Calculated properties

formula	symmetry	case	functional	remark	result
reaction AlCpI2* → AlI2* + (Cp)* on Al-terminated D023-ZrAl3(110)	-	-	optB88-vdW//rev-vdW-DF2	this method puts whole depositions too far uphill	reaction energy for separately adsorbed reactants and products -0.10 eV
transition state of the gas-phase reaction MoH2Cp2 + SiH(NH2)3 → MoH3Cp + Si(NH2)3(cyclo[CHCHCHCHCH])	-	singlet path; second reactant: a molecular model of a hydride on nitride; surface modeled: silicon nitride	ωB97X-D3(BJ)	another of the model's groups binds in the highest saddle, which may lie too low	distance between the Si and C atoms of the bond being made 2.41 Å; Mayer bond order between the bond-forming Si and C atoms 0.41
HfZrO4	Pc	C on O's site, on the O site with 2 Hf + 2 Zr neighbours at a mean 2.19 Å, net spin 1 μB at charge +3 and 0 μB at charge +2	DFT-r2SCAN	it has rearranged away from the named sites; the host also self-traps holes; such values missed their lab check	luminescence band width at 0 K for capture of a hole by the defect with charge +2 0.50 eV
Mg on Ga's site near the interface of pseudomorphic Al0.25Ga0.75N on GaN(0001)	-	3.7 Å into the GaN from interface 1, the Ga face, (0001), of GaN against Al0.25Ga0.75N	HISS	one site in one model; shallow levels aren't counted	q(EF = E_VBM), GaN 0.00 e; most stable defect charge when the Fermi energy is at the bottom of the GaN conduction band -1 e
otherwise clean GaAs(001)-β2(2×4)	-	reaction H2(g) + CH3* → H* + CH4(g) (exchange with a surface group; the molecule's H atom bonds to the surface group's C atom, and the rest of the molecule stays on the surface) at a surface Ga atom at the trench's edge, a neighbouring As bears H, 2.55 nm² cell	transition-state theory on RPBE//r2SCAN+rVV10	not checked against measurements	log10 of the rate in s⁻¹ per unoccupied site for gas-phase reactant at 1 Torr crossing the barrier at 400 °C -9.3; log10 of the rate in s⁻¹ per unoccupied site for gas-phase reactant at 1 Torr crossing the barrier at 550 °C -7.1; log10 of the rate in s⁻¹ per unoccupied site for gas-phase reactant at 1 Torr crossing the barrier at 700 °C -5.5
β-Si3N4(0001) with 6.0 NH2 and 6.0 NH per nm²	-	band of the Si-N stretch of NH2 bonded to Si (mixed with the motion of the slab's own bonds; the lower in wavenumber of 2 such; one mode per cell) at the reacting site after the step Ru(dmbd)(CO)3 → Ru(dmbd)(CO)2* + CO (dmbd = 2,3-dimethylbutadiene), 1.5 nm² cell	DFT-PBEsol	such values missed their lab check in r2SCAN+rVV10; the product may have lower forms	harmonic vibrational wavenumber ν̃ 786 cm^-1
polar orthorhombic HfO2	No. 29	native O interstitial neighboring a native O interstitial, charge -1, spin 1/2, about C1 symmetry, nucleus: Hf with 7 O at 2.05 to 2.24 Å, 2.05 Å from the atom with the most spin	DFT-HSE06	this charge is never the stable one; the electron may be partly the host's own	Voronoi spin population of the atom -0.009 electrons; p-projected spin magnetization within the atom's PAW sphere -0.001 electrons; Nd↑ − Nd↓ in the atom's PAW sphere -0.009 electrons
zircon (ZrSiO4)	-	vacant O site neighboring Y incorporated on the Zr sublattice, q = +1	DFT-r2SCAN	-	q_Bader(O) for one atom 2.1 Å from the defect center -1.51 e; 3-atom average of the O net atomic charge (Bader) at 2.4 Å from the defect center -1.51 e; q_Bader(O) for one atom 2.5 Å from the defect center -1.51 e; q_Bader(Si) for one atom 3.0 Å from the defect center 3.19 e; q_Bader(Zr) for one atom 3.0 Å from the defect center 2.74 e; 2-atom average of the O net atomic charge (Bader) at 3.2 Å from the defect center -1.50 e
InGaZnO4	-	recoiling O atom, layered, Ga/Zn-ordered structure, axes b < a < c, bonded to 3 In and 1 Zn, 182-atom cell at 0 K, kicked along [-0.74 1 -0.52], 51° from pointing at a bonded neighbour, on a line that passes 0.7 Å from the Ga atom 3.8 Å ahead	r2SCAN molecular dynamics	this method missed its lab check in oxides; may be off, as a trajectory didn't conserve energy well; may depend on the k-points and the cell's size	minimum recoil energy to leave any persistent lattice defect 16.4 eV; TDE for Frenkel pair production (PKA or any other atom) 16.4 eV
NbAl3	I4/mmm	Cl migration by the interstitial mechanism	r2SCAN+rVV10 on rescaled r2SCAN geometries	not checked against measurements	Em (3D diffusion, without ZPE) 1.13 eV; 3D diffusion barrier with r2SCAN zero-point correction 1.12 eV
polar Pca2₁ Hf0.5Zr0.5O2 with cation-site fractions of 3.12% Ca and 6.25% Ta	-	zero stress, one Zr15Hf14Ta2CaO64 special quasirandom structure (SQS)	DFT (LDA)	not checked against measurements	cell parameter a 5.198 Å; lattice parameter b 4.994 Å; c-axis length 5.015 Å
amorphous In-Ga-Zn-O (In:Ga:Zn = 1:3:6)	-	O atom (neighbours Zn at 1.98 Å (which has 4 O), Zn at 1.99 Å (4 O), Zn at 2.01 Å (4 O), In at 2.18 Å (3 O); 1.54 Å from the defect) at an O vacancy (charge 0; the missing O was bonded to 1 In, 1 Ga and 2 Zn; nearest metals In at 1.6 Å, Ga at 1.9 Å, Zn at 2.1 Å, Zn at 2.1 Å and Zn at 3.5 Å), broadened by 1 eV, energy scale aligned to the experimental peak of ZnO	r2SCAN with half a core hole	not checked against measurements; a learned potential made the glass	peak absorption cross section at the oxygen K edge (1st peak out of 3) 1.36 Mb; O K-edge XANES peak height (absolute cross section, 2nd of 3 peaks) 0.64 Mb; O K-edge XANES intensity at the top of peak 3 of 3 (as a cross section) 0.53 Mb